Calculated properties

amorphous phase of In-Ga-Zn-O with 1:3:2 cation stoichiometry, Ga atom (bonded to 4 O; 3.56 Å from the defect) at an O vacancy (charge 0; the missing O was bonded to 1 In, 1 Ga and 1 Zn; nearest metals Zn at 1.7 Å, In at 2.0 Å, Ga at 2.6 Å, Zn at 3.2 Å and Ga at 3.6 Å)
functional: r²SCAN
remark: such values missed their lab check; a learned potential made the glass
⁷¹Ga quadrupolar coupling constant C_Q: 15.6 MHz
EFG asymmetry parameter η: 0.56

Ni, nearest-neighbor V(Ni)–Al(Ni) pair, lowest-energy state along the hop path
functional: GGA-PBEsol
solute local moment: -0.1 μ_B
total magnetization change on defect formation: -2.9 μ_B

bare TiN(100), reaction Hf(NO3)4 → HfN3O9* + NO3* (in which further bonds part too), 1.16 nm² cell, gas at 10 Pa
functional: transition-state theory on r2SCAN+rVV10
remark: this method missed its lab check on sticking probabilities; a lower, reacted state exists; an upper limit; no saddle was found; other bonds change too; the adsorbed molecule has a nearly broken bond
log10 of the net rate per site in s⁻¹ at 150 °C, ignoring competing reactions: 4.1
log10 of the net rate per site in s⁻¹ at 250 °C, ignoring competing reactions: 4.0
log10 of the net rate per site in s⁻¹ at 350 °C, ignoring competing reactions: 4.0
log10 of the net rate per site in s⁻¹ at 450 °C, ignoring competing reactions: 4.0

the asymmetric 86° grain boundary (8 -9 1 5)/(4 -3 -1 -15) in hcp Ru
functional: r²SCAN
largest void radius, taken to atomic centers with no atomic radius subtracted: 2.19 Å

densified amorphous SiO2, reaction Si-O + HF → Si-F + H-O of one molecule with one Si-O bond, at one 1.65 Å bond picked for a low transition state, with the attacked Si bonded to 4 O, and the leaving O to 2 Si at an angle of 123° to the bond
functional: r2SCAN+rVV10
remark: this method missed its lab check on reaction energies; the glass is a bond-switching model
energy of reaction from the separated gas molecule and glass, negative when energetically favored: -1.22 eV

amorphous InGaZnO₄ quenched at 270 K/ps, Zn atom (bonded to 4 O at 1.90 to 2.12 Å), undefected host, quenched structure no. 6
functional: r2SCAN with semicore states
remark: such values missed their lab check; a learned potential made the glass; the sign means little, as η is near 1
⁶⁷Zn C_Q: 25.6 MHz

Cu in Fm-3m, C atoms randomly occupying interstitial sites, N_defects/N_sites = 2.9/100
functional: r2SCAN on PBEsol geometries
N(E_F): 0.30 states/(eV atom)

the hcp Ru(0001) / 11 atomic planes of Ta-terminated rock-salt TaN(111) / hcp Ru(0001) junction, listed from the bottom up, matched at 4:3:4 surface cells, strained by up to 0.3%, each crystal's close-packed rows turned from the last one's by 30° then 30°
functional: LAK + Landauer transport
remark: the same calculation in r2SCAN missed its lab check on sharp joins of pure metals; an idealized interface
resistance–area product (RA): 1.74 fΩ m²
average electron reflection coefficient: 74.4 %
conductance per area from the Landauer formula: 0.4273 ×10¹⁵ S/m²

organosilicate glass (SiCOH) with 25% of its bridges as Si-CH₂-Si (Si₃₂C₁₆O₄₈H₃₂ model), one Cl2 molecule, static structure, most stable location in one simulation box, center-to-nearest-atom distance in undisturbed glass: 2.85 Å, shortest contact: Cl···H 2.42 Å
functional: r2SCAN+rVV10
remark: the glass is a bond-switching model; for the intact gas, which may also react with the glass
net Bader charge on the molecule: -0.05 e
internuclear distance of the molecule's bond: 2.008 Å
Δr_max of the host atoms: 0.20 Å
strain energy of the glass network: 0.03 eV

amorphous Si₃N₄ with 4.3×10¹⁴ cm⁻² NH₂ and 4.3×10¹⁴ cm⁻² NH, reaction [C4H10O3Si]H* + Hf(NMe2)4 → [C4H10O3Si]Hf(NMe2)3* + HNMe2 (Hf(NMe2)4 = tetrakis(dimethylamido)hafnium) at a full inhibitor layer of butyltrihydroxysilane (bound by Si(nBu)(OH)3 + NH2* → SiC4H11O3* + NH3; 3.4 per nm²), less one molecule per cell,, 1.16 nm² surface unit cell
functional: optB88-vdW//r2SCAN+rVV10
remark: not checked against measurements; its edge-sharing tetrahedra may be unusually reactive; one patch of a glass that a learned potential made; the reference layer relaxed to a lower form; the slab has a lower form
adsorbed-product state energy with respect to the isolated reactants: -2.18 eV

reaction Mo((CH3)3CN)2(N(CH3)2)2* → Mo((CH3)3CN)(N(CH3)2)2* + (CH3)3CN* on Mo(110)
functional: rev-vdW-DF2
remark: this method puts whole depositions too far uphill
reaction energy at infinite separation of the adsorbed species: -1.69 eV

Si0.5Ge0.5(100)-(2×1), with one H on each dimer atom, then modified (H replaced by F: 3.3 per nm²), recoil ejection of SiF from the surface, center-of-mass impulse on SiF along the outward normal, with its Si atom 1.52 Å below the highest atom and 3 Si-Ge bonds to the substrate, cell area 1.22 nm², T = 0 K
functional: HSE06 on r2SCAN geometries
remark: not checked against measurements
energy to remove a neutral SiF fragment to infinity without any relaxation: 5.91 eV

Mg and Ta co-doped wurtzite AlN (16.7% and 8.33% of cation sites, respectively), (0001) film, +1% biaxial strain, Al₃₆Mg₈Ta₄N₄₈ SQS cell, homogeneous polarization switching via the h-BN-like structure
functional: HSE06 on r2SCAN+rVV10 geometries
remark: not checked against measurements
ferroelectric switching barrier: 248.4 meV per formula unit

NiCl2(10-14), ligand transfer Cl* + HI → I* + HCl, which hands I to a top Ni atom (originally bonded to 5 Cl), 1.44 nm² cell
functional: RPBE//r2SCAN+rVV10
remark: not checked against measurements
pre-reaction adsorption energy, negative for a bound state: 0.02 eV
energy of reaction between the separated reactants and the separated products: -0.03 eV
ΔE_rxn (separated reactants → adsorbed products, before desorption): 0.11 eV
desorption energy (E_des) of the gas-phase product: -0.14 eV

AlN, point defect Li(Al)
functional: HSE
remark: the host's gap may be too narrow
trap level E_t − E_v (-1/0): 1.08 eV
trap depth E_c − E_t (-1/0): 4.52 eV
trap level E_t − E_v (-2/-1): 1.81 eV
trap depth E_c − E_t (-2/-1): 3.78 eV

Hf-O bond-breaking step in wet etching of HfO₂ (modeled by the Hf(OH)₂F-OHf(OH)₃ cluster) by liquid water, hydrolytic cleavage in neat water with 3 additional explicit waters
functional: LC-ωPBE-D3(BJ)/SMD//B3LYP-D4
remark: this method missed its lab check; includes the metal's uptake of water; the metal may hold too few waters; forms with a further bridge, which can be much lower, were left out
Gibbs energy change ΔG for forming the prereaction complex from the separated reactants at 25 °C: -120.6 kJ mol⁻¹
G(TS) − ΣG(isolated reactants) for Hf–O bond cleavage at 25 °C: -62.4 kJ mol⁻¹
Gibbs energy ΔG of the post-reactive complex relative to the reactants at infinite separation (25 °C): -79.1 kJ mol⁻¹

BH(NH₃) + H channel of gas-phase BH₂(NH₃) dissociation
functional: PBE0-D3(BJ)//ωB97X-D3(BJ)
remark: not checked against measurements; a ground state's spin is unsure
dissociation energy at 0 K: 4.31 eV

interstitial Na atom in organosilicate glass (SiCOH) with a single methyl group per Si, q = 0, average of the lowest-energy sites of the cells
functional: r²SCAN
remark: not checked against measurements; the glass is a bond-switching model
solution energy relative to bulk Na: 0.94 eV
E_sol vs. isolated Na atom: -0.13 eV

freestanding polar orthorhombic (Pmn2_1) HfO₂ (100) slab with 3 cation layers, indices defined for lattice constants 3.4, 5.1, 3.8 Å, nothing adsorbed
functional: one-shot HSE06 on r2SCAN+rVV10 orbitals and geometries
remark: not checked against measurements; it may have no barrier to the lower form; only metastable; the k-mesh can miss a band edge
E_vac − E_CBM(bulk) averaged over both faces: 1.24 eV

(La,Nb)-codoped HfO₂ in the non-polar Pbcn phase, with La on 6.25% and Nb on 6.25% of cation sites, fully relaxed Hf₂₈La₂Nb₂O₆₄ supercell, one special quasi-random structure
functional: r2SCAN+rVV10
O effective coordination number: 2.8
average bond distance of O to its bonded neighbors: 2.080 Å

O₂ on the hydroxylated (001) facet of anatase-phase TiO₂ carrying 4.7 terminal OH groups per nm², adsorbed as the whole molecule, 0.78 per square nanometre
functional: r2SCAN+rVV10
remark: the real surface's reconstruction is left out
nearest nonbonded approach of adsorbate O to surface Ti: 3.39 Å
largest O-O bond length change upon adsorption: 0.000 Å

ZrI₃ + I⁺ + 2e⁻ channel in the electron ionization of gas-phase ZrI₄
functional: CCSD(T)//ωB97X-D3(BJ)
remark: not checked against measurements; includes a large, rough spin-orbit shift
0 K thermochemical limit for the reaction: 13.62 eV

Ti-terminated rock-salt TiN(111) / L12 Al3Sc(111) junction, bottom layer first, 4 lower to 1 upper surface cells, strain at most 1.8%, close-packed rows parallel
functional: r²SCAN
remark: an idealized interface
interlayer spacing (between the lower TiN and the upper Al3Sc): 2.31 Å
shortest N(lower TiN)–Al(upper Al₃Sc) interatomic distance: 3.80 Å
shortest Ti(lower TiN)–Al(upper Al₃Sc) interatomic distance: 2.81 Å
shortest Ti(lower TiN)–Sc(upper Al₃Sc) interatomic distance: 3.00 Å

substitutional Sn at the Si site 4.9 Å below the Ni/Si-terminated NiSi(111) surface, lattice constants ordered b < a < c
functional: rev-vdW-DF2
signed vertical distance of Sn above the clean slab's top atoms: -4.81 Å
deviation of the tin atom from the regular lattice position: 0.14 Å
shortest Sn–Ni distance: 2.47 Å
shortest Sn–Si distance: 2.79 Å
Bader charge on Sn: 0.55 e
largest host-lattice atomic displacement u_max: 0.30 Å